| Formula | System | Theory | Remark | C_Q(⁷¹Ga) [MHz] |
|---|---|---|---|---|
| amorphous InGaZnO4 of low density (5.24 g/cm³) | Ga atom (bonded to 4 O; 2.06 Å from the defect) at an O vacancy (charge +2; the missing O was bonded to 1 In, 1 Ga and 1 Zn; nearest metals Ga at 2.1 Å, In at 2.4 Å, Zn at 2.4 Å, Zn at 2.8 Å and In at 3.2 Å) | LAK on r²SCAN geometries | such values missed their lab check; a learned potential made the glass | -18.4 |